First-principles data

According to DFT-HSE06, a neutral barium-site vacancy (VBa) in NaBa3IrO6 in R-3c, rhombohedral (vs. pure elements, 44 atoms/cell) (remark: doubtful: it includes the strain energy of another functional's geometry) has an E_form of 5.64 eV.
According to DFT-PBEsol, a (1 0 0) slab of ZrPd2Cu in I4/mmm, tetragonal (slab thickness = 3.9 Å) (remark: doubtful) has a density of states N(E) averaged over approximately EF ± 0.2 eV of 1.076 states/eV per atom.
According to MACE-MPA-0 (machine-learned potential), a neutral silicon-site vacancy (VSi) (site 3 of 8) in Si2CGe in Pm, monoclinic (vs. pure elements, 32 atoms/cell) (remark: doubtful: it relaxed to a cell whose proportions differ from the given one's by over 8%) has an E_form of 0.68 eV.
According to DFT-r2SCAN, a (1 1 0) slab of Hf4ZrC5 in I4/mmm, tetragonal (slab thickness = 6.9 Å) has a surface energy of 1.86 J/m².
According to DFT-PBEsol, neutral interstitial tellurium (Te_i) in ScTe in P4/nmm, tetragonal (Sc-rich case, periodic cell with 32 atoms) has an E_form of 5.40 eV.
According to rVV10, MgSnO2 in Aem2 has a lattice parameter a of 10.20 Å, a lattice constant b of 4.497 Å and a unit-cell edge length c of 5.039 Å.
According to MACE-MPA-0+D3(BJ) (machine-learned potential), Cd2Hg4SeS5 in P1, triclinic has a G_Hill of 12.51 GPa, a Hill Young's modulus EH of 34.85 GPa, a maximum zone-centre phonon frequency ω_max of the modelled cell of 273.3 cm-1, a mixing energy relative to CdHg2Se3 and CdHg2S3 in the Cc structure of 3.000 meV/atom, a Voigt-Reuss-Hill Poisson ratio ν_VRH of 0.393 and a longitudinal wave velocity of the polycrystalline aggregate of 3.269 km s⁻¹.
According to DFT-r2SCAN, Sc3O in P63/mcm has a lattice parameter a of 5.642 Å and a unit-cell edge length c of 5.318 Å.
According to rev-vdW-DF2, neutral antisite iridium on the tantalum sublattice (IrTa) in Ta2IrAl3 in P63/mmc, hexagonal (vs. pure elements, 36 atoms/cell) (remark: doubtful: it includes the strain energy of another functional's geometry) has an E_form of 0.18 eV.
According to DFT-HSE06, substitutional indium on the hafnium site (InHf) (site 1 of 3) in Hf3SnO8 in P2, monoclinic (site fraction 1/6) (remark: doubtful: the result may owe much to the strain of another method's geometry) has a calculated largest energy gap near the Fermi level of 4.764 eV and a calculated gap between the highest occupied and lowest unoccupied levels of 0.125 eV.
According to DFT-PBEsol, PtPd2Te6 in R-3, rhombohedral has a bulk modulus B0 of 67 GPa.
According to DFT-r2SCAN, a (1 0 0) slab of SrFeRhAs2 in I-4m2, tetragonal (slab thickness = 7.9 Å) has an average distance from each atom to its closest neighbor of 2.515 Å, a film thickness measured between the outermost atomic centers of 7.723 Å and a shortest interatomic contact of 2.314 Å.
At the DFT-r2SCAN level, the (101) surface of Ru2CoAl2 in I4/mmm (9.0 Å film) (remark: doubtful) shows a density of states N(E) averaged over approximately EF ± 0.2 eV of 0.666 states/eV per atom and a spin polarisation in the vicinity of the Fermi level of -19.01 %.
According to DFT-PBEsol, Ga5P4Sb in Cm, monoclinic has an electron effective mass m* of 0.25 m0.
At the DFT-PBEsol level, a (1 0 0) slab of RuIn3 in P42/mnm, tetragonal (slab thickness = 7.0 Å) shows a surface energy of 1.50 J/m².
At the rVV10 level, substitutional tellurium on the selenium site (TeSe) (site 3 of 4) in TaMo3S4Se4 in P1, triclinic (site fraction 1/8) shows a density of states N(E) averaged over approximately EF ± 0.4 eV of 0.339 states/eV per atom.
According to SG4, Co substituting for Pt (next to 8 Al, 1 Cu, 4 Ni and 1 Pt) in Pt2Ni3CuAl6 in Cm (1 in 6) has a density of states N(E) averaged over approximately EF ± 0.4 eV of 0.354 states/eV per atom.
According to DFT-HSE06, the (001) surface of LaNiCu2 in P-1 (12.0 Å film) has a calculated bandgap energy of 0.00 eV.
At the rVV10 level, Se substituting for O (site 3 of 3) in ZrMo2O8 in C2/m (1 in 48) (remark: doubtful: the cell isn't fully relaxed) shows a ΔE_sub of 3.64 eV.
At the DFT-HSE06 level, a neutral lanthanum-site vacancy (v_La) in LaVNiP2 in I-4m2, tetragonal (25-atom supercell) shows a density of states N(E) averaged over approximately EF ± 0.4 eV of 0.248 states/eV per atom, a spin polarisation in the vicinity of the Fermi level of 66.79 %, a total magnetization of the cell of 6.969 μB and a largest single-site spin moment (m_max) of 1.605 μB.
According to DFT-PBEsol, MnCoFe2Pd6Ni6 in I4mm, tetragonal has a net magnetization of 1.06 Bohr magnetons per atom.
At the r²SCAN+rVV10 level, BaCaCdAs2 in Cmc21, orthorhombic shows an E_f of -1.19 eV atom⁻¹.
At the BEEF-vdW level, a neutral tantalum-site vacancy (VTa) (next to 4 Mo and 4 Ta) in Ta2WMo2 in Fmm2, orthorhombic (35-atom supercell) shows a density of states N(E) averaged over approximately EF ± 0.4 eV of 0.697 states/eV per atom.
At the DFT-HSE06 level, CuAg5Sn2Sb2 in Pm, monoclinic shows an E_f of 0.07 eV atom⁻¹.